DFT results

GaAs, Si_As-V_Ga associate, total magnetic moment 0 μB for q = -2 and 1 μB for q = -3 by HISS (remark: the pair isn't bound at some charges) -> generalized coordinate change ΔQ, charge states -2/-3 2.31 amu^½ Å, ΔR_max between charge states -2 and -3 0.25 Å
amorphous As2Se3, reaction As-Se + HF → As-F + H-Se of one molecule with one As-Se bond, at one 2.41 Å bond picked for a low transition state, with the attacked As bonded to 3 Se, and the leaving Se to 2 As at an angle of 89° to the bond, in the product by r2SCAN+rVV10 (remark: a learned potential made the glass) -> Bader atomic charge Q of the attacked arsenic centre 0.98 e, net Bader charge on the departing Se -0.08 e, net atomic charge of the molecule's F from Bader analysis -0.70 e, QTAIM charge of the transferred H atom -0.02 e